formula & space group & method & remark & harmonic mean of the directional hole effective masses [mₑ] \\
\hline
InHg2LiS4 & I-4 & rSCAN & - & 0.527 \\
BiCsTe2 & R3m & PBEsol+D3(BJ) & doubtful & 1.615 \\